Calculated properties

We ran HISS on the S_O substitutional defect near the interface of amorphous HfO₂ on 1L MoS₂ (1.4 Å deep in the a-HfO₂ layer measured from interface 2, bonded to 4 Hf) (remark: one site in one model; a metastable level in HSE06; includes a wider rearrangement of the stack; the same calculation in HSE06 missed its lab check) and found that its Fermi level at the +1/0 charge-state crossover, relative to the monolayer MoS₂ VBM is 1.16 eV.